Computed values

Task: estimate the ωB97M-V/SMD//B3LYP-D4 result for the intermediate of the aqueous Si(OSiH3)3-OH + H2PO4⁻ reaction (Si–O cleavage, SiO2 cluster model) (3 further explicit waters, etchant at 1 mol/L, associative path; at this point: adduct).
Answer: bond order (Wiberg) of the Si–O linkage to the departing fragment 0.65, q_IAO(central Si) 1.86 e and partial charge on the leaving oxygen from intrinsic atomic orbital analysis -0.84 e

Q: What does rev-vdW-DF2 give for the reaction C2H2* → 2 CH* on Si-terminated tetragonal MoSi2(112) (remark: the surface itself rearranges)?
A: The C–C distance at the transition state (breaking bond) is 2.24 angstrom, the ν_imag of the transition state (magnitude, slab frozen) is 154 1/cm, the q_Bader(ads) at the TS is -2.51 e and the ΔZPE‡ (forward) is -0.08 eV.